Simulation summary

According to r2SCAN+rVV10, Ta$_6$SnK$_2$Br$_{18}$ [R$\bar{3}$, rhombohedral] has a field gradient Vzz (K) of 0.68 ×10²¹ V/m², a field gradient's asymmetry (K) of 0.00, a quadrupole coupling size (K) of 0.998 MHz, a highest NQR line (K) of 0.499 MHz, a field gradient Vzz (Sn) of 0.21 ×10²¹ V/m² and a field gradient's asymmetry (Sn) of 0.00.
According to r2SCAN+rVV10, KNpTe2 [R-3m] has a field gradient Vzz (K) of -0.72 ×10²¹ V/m², a field gradient's asymmetry (K) of 0.15, a quadrupole coupling size (K) of 1.05 MHz, a highest NQR line (K) of 0.526 MHz, a field gradient Vzz (Te) of 1.04 ×10²¹ V/m² and a field gradient's asymmetry (Te) of 0.98.
At the r²SCAN level, NpY$_2$La$_3$N$_6$ [C2/m, monoclinic] shows a field gradient Vzz (Y) of 2.79 ×10²¹ V/m² and a field gradient's asymmetry (Y) of 0.04.
According to r2SCAN+U, V$_4$ZnMgO$_{10}$ [Amm2, orthorhombic] has a field gradient Vzz (Mg) of -0.77 ×10²¹ V/m², a field gradient's asymmetry (Mg) of 0.98, a quadrupole coupling size (Mg) of 3.72 MHz, a highest NQR line (Mg) of 0.986 MHz, a field gradient Vzz (Zn) of 1.90 ×10²¹ V/m² and a field gradient's asymmetry (Zn) of 0.80.
At the r2SCAN+rVV10 level, Cd$_2$Na$_2$Se$_2$S [C2/m, monoclinic] shows a field gradient Vzz (Na) of 1.29 ×10²¹ V/m², a field gradient's asymmetry (Na) of 0.20, a quadrupole coupling size (Na) of 3.26 MHz, a highest NQR line (Na) of 1.64 MHz, a field gradient Vzz (Cd) of -3.27 ×10²¹ V/m² and a field gradient's asymmetry (Cd) of 0.14.
At the r²SCAN level, CrPd$_3$Se$_4$ [P$\bar{4}$3m, cubic] shows a field gradient Vzz (Cr) of 0.00 ×10²¹ V/m², a field gradient Vzz (Se) of -10.1 ×10²¹ V/m² and a field gradient's asymmetry (Se) of 0.00.
According to r²SCAN, Zn$_{17}$MgY [R3m, rhombohedral] has a field gradient Vzz (Y) of 1.16 ×10²¹ V/m², a field gradient's asymmetry (Y) of 0.00, a field gradient Vzz (Mg) of 0.66 ×10²¹ V/m², a field gradient's asymmetry (Mg) of 0.00, a quadrupole coupling size (Mg) of 3.17 MHz and a highest NQR line (Mg) of 0.950 MHz.
According to r²SCAN, AgIrVO6 [P-31c] has a field gradient Vzz (O) of 5.65 ×10²¹ V/m², a field gradient's asymmetry (O) of 0.69, a quadrupole coupling size (O) of 3.50 MHz and a highest NQR line (O) of 0.973 MHz.
According to r²SCAN, Pt$_4$CaGe$_{12}$ [Im$\bar{3}$, cubic] has a field gradient Vzz (Ca) of 0.00 ×10²¹ V/m², a field gradient Vzz (Ge) of 3.98 ×10²¹ V/m², a field gradient's asymmetry (Ge) of 0.61, a quadrupole coupling size (Ge) of 18.9 MHz and a highest NQR line (Ge) of 3.05 MHz.
According to r²SCAN, Au$_2$La$_6$CO [P2$_1$/c, monoclinic] has a field gradient Vzz (C) of -0.33 ×10²¹ V/m², a field gradient's asymmetry (C) of 0.25, a field gradient Vzz (O) of -0.60 ×10²¹ V/m², a field gradient's asymmetry (O) of 0.89, a quadrupole coupling size (O) of 0.371 MHz and a highest NQR line (O) of 0.100 MHz.
At the r²SCAN level, MnNi$_3$Se$_6$ [R3, rhombohedral] shows a field gradient Vzz (Mn) of 0.93 ×10²¹ V/m², a field gradient's asymmetry (Mn) of 0.38, a quadrupole coupling size (Mn) of 7.44 MHz and a highest NQR line (Mn) of 2.17 MHz.
According to r²SCAN, GaTlF$_4$ [C2/c, monoclinic] has a field gradient Vzz (Tl) of -5.73 ×10²¹ V/m², a field gradient's asymmetry (Tl) of 0.37, a field gradient Vzz (Ga) of -7.51 ×10²¹ V/m², a field gradient's asymmetry (Ga) of 0.14, a quadrupole coupling size (Ga) of 31.0 MHz and a highest NQR line (Ga) of 15.6 MHz.
At the r²SCAN level, Cs2Pb(CO3)2 [R-3m] shows a field gradient Vzz (C) of 2.89 ×10²¹ V/m², a field gradient's asymmetry (C) of 0.00, a field gradient Vzz (O) of -12.9 ×10²¹ V/m², a field gradient's asymmetry (O) of 0.95, a quadrupole coupling size (O) of 7.99 MHz and a highest NQR line (O) of 2.13 MHz.
At the r²SCAN level, Nb$_2$SrNaO$_6$F [I$\bar{4}$m2, tetragonal] shows a field gradient Vzz (Na) of 0.30 ×10²¹ V/m², a field gradient's asymmetry (Na) of 0.00, a quadrupole coupling size (Na) of 0.761 MHz, a highest NQR line (Na) of 0.381 MHz, a field gradient Vzz (Sr) of -2.73 ×10²¹ V/m² and a field gradient's asymmetry (Sr) of 0.00.
At the r2SCAN+U level, CoZnMg$_{14}$O$_{16}$ [Pmmm, orthorhombic] shows a field gradient Vzz (Zn) of 0.41 ×10²¹ V/m², a field gradient's asymmetry (Zn) of 0.16, a quadrupole coupling size (Zn) of 1.21 MHz, a highest NQR line (Zn) of 0.362 MHz, a field gradient Vzz (Co) of 10.7 ×10²¹ V/m² and a field gradient's asymmetry (Co) of 0.15.
According to r²SCAN, MoTaC [P4/nmm, tetragonal] has a field gradient Vzz (Ta) of 1.83 ×10²¹ V/m², a field gradient's asymmetry (Ta) of 0.00, a quadrupole coupling size (Ta) of 141 MHz, a highest NQR line (Ta) of 30.1 MHz, a field gradient Vzz (Mo) of -4.84 ×10²¹ V/m² and a field gradient's asymmetry (Mo) of 0.00.
According to r²SCAN, Al$_3$CuTi$_{12}$ [P4/mmm, tetragonal] has a field gradient Vzz (Cu) of 0.35 ×10²¹ V/m², a field gradient's asymmetry (Cu) of 0.44, a quadrupole coupling size (Cu) of 1.88 MHz and a highest NQR line (Cu) of 0.969 MHz.
According to r²SCAN, SnZr$_6$Sb [Amm2, orthorhombic] has a field gradient Vzz (Sn) of 1.97 ×10²¹ V/m², a field gradient's asymmetry (Sn) of 0.52, a field gradient Vzz (Sb) of 3.42 ×10²¹ V/m², a field gradient's asymmetry (Sb) of 0.15, a quadrupole coupling size (Sb) of 44.9 MHz and a highest NQR line (Sb) of 13.4 MHz.
At the r²SCAN level, Zn$_2$RuCa$_2$ [Immm, orthorhombic] shows a field gradient Vzz (Ca) of -2.20 ×10²¹ V/m², a field gradient's asymmetry (Ca) of 0.92, a quadrupole coupling size (Ca) of 2.17 MHz, a highest NQR line (Ca) of 0.423 MHz, a field gradient Vzz (Ru) of 5.83 ×10²¹ V/m² and a field gradient's asymmetry (Ru) of 0.27.
According to r2SCAN+rVV10, LaRuSb3 [Pbcm] has a field gradient Vzz (La) of -4.01 ×10²¹ V/m², a field gradient's asymmetry (La) of 0.98, a quadrupole coupling size (La) of 20.0 MHz, a highest NQR line (La) of 3.85 MHz, a field gradient Vzz (Ru) of 2.08 ×10²¹ V/m² and a field gradient's asymmetry (Ru) of 0.64.
At the r²SCAN level, In$_2$AgSc [P4/mmm, tetragonal] shows a field gradient Vzz (Sc) of -0.12 ×10²¹ V/m², a field gradient's asymmetry (Sc) of 0.00, a quadrupole coupling size (Sc) of 0.632 MHz, a highest NQR line (Sc) of 0.135 MHz, a field gradient Vzz (Ag) of 1.75 ×10²¹ V/m² and a field gradient's asymmetry (Ag) of 0.00.
At the r²SCAN level, FeW$_4$V$_5$ [P4/mmm, tetragonal] shows a field gradient Vzz (Fe) of -2.96 ×10²¹ V/m² and a field gradient's asymmetry (Fe) of 0.00.
At the r²SCAN level, NiCu$_2$Se$_2$ [Ibam, orthorhombic] shows a field gradient Vzz (Cu) of -1.67 ×10²¹ V/m², a field gradient's asymmetry (Cu) of 0.03, a quadrupole coupling size (Cu) of 8.90 MHz, a highest NQR line (Cu) of 4.45 MHz, a field gradient Vzz (Ni) of 0.36 ×10²¹ V/m² and a field gradient's asymmetry (Ni) of 0.30.
According to r²SCAN, Pd$_3$NiTl$_2$Se$_6$ [P$\bar{3}$m1, trigonal] has a field gradient Vzz (Tl) of -15.6 ×10²¹ V/m², a field gradient's asymmetry (Tl) of 0.00, a field gradient Vzz (Ni) of 0.39 ×10²¹ V/m², a field gradient's asymmetry (Ni) of 0.00, a quadrupole coupling size (Ni) of 1.53 MHz and a highest NQR line (Ni) of 0.767 MHz.
At the r²SCAN level, SnAg$_4$Sc [P6/mmm, hexagonal] shows a field gradient Vzz (Sn) of -30.1 ×10²¹ V/m² and a field gradient's asymmetry (Sn) of 0.00.
At the r²SCAN level, GaAuPd$_3$ [P$\bar{1}$, triclinic] shows a field gradient Vzz (Ga) of 6.01 ×10²¹ V/m², a field gradient's asymmetry (Ga) of 0.15, a quadrupole coupling size (Ga) of 24.8 MHz and a highest NQR line (Ga) of 12.5 MHz.
According to r²SCAN, InPd$_2$Sr [Pmma, orthorhombic] has a field gradient Vzz (Sr) of -2.25 ×10²¹ V/m², a field gradient's asymmetry (Sr) of 0.65, a quadrupole coupling size (Sr) of 16.6 MHz, a highest NQR line (Sr) of 2.66 MHz, a field gradient Vzz (In) of 12.7 ×10²¹ V/m² and a field gradient's asymmetry (In) of 0.18.
At the r2SCAN+U level, VCrLi$_2$O$_4$ [P2/m, monoclinic] shows a field gradient Vzz (Cr) of 1.09 ×10²¹ V/m², a field gradient's asymmetry (Cr) of 0.80, a quadrupole coupling size (Cr) of 3.94 MHz, a highest NQR line (Cr) of 2.17 MHz, a field gradient Vzz (V) of 6.77 ×10²¹ V/m² and a field gradient's asymmetry (V) of 0.94.
At the r²SCAN level, V$_2$BiLuO$_8$ [I$\bar{4}$m2, tetragonal] shows a field gradient Vzz (Lu) of 6.99 ×10²¹ V/m², a field gradient's asymmetry (Lu) of 0.00, a quadrupole coupling size (Lu) of 590 MHz, a highest NQR line (Lu) of 126 MHz, a field gradient Vzz (Bi) of 13.2 ×10²¹ V/m² and a field gradient's asymmetry (Bi) of 0.00.
At the r2SCAN+U level, Fe$_3$TiSb$_2$P$_6$O$_{24}$ [P1, triclinic] shows a field gradient Vzz (Ti) of 0.58 ×10²¹ V/m², a field gradient's asymmetry (Ti) of 0.53, a quadrupole coupling size (Ti) of 3.49 MHz and a highest NQR line (Ti) of 0.725 MHz.
At the r²SCAN level, MgBaH$_4$ [Cmcm, orthorhombic] shows a field gradient Vzz (Ba) of 3.22 ×10²¹ V/m², a field gradient's asymmetry (Ba) of 0.51, a quadrupole coupling size (Ba) of 18.4 MHz, a highest NQR line (Ba) of 9.57 MHz, a field gradient Vzz (Mg) of 1.89 ×10²¹ V/m² and a field gradient's asymmetry (Mg) of 0.35.
At the r2SCAN+rVV10 level, RhGdI [P$\bar{3}$m1, trigonal] shows a field gradient Vzz (I) of 3.13 ×10²¹ V/m², a field gradient's asymmetry (I) of 0.02, a quadrupole coupling size (I) of 52.0 MHz and a highest NQR line (I) of 15.6 MHz.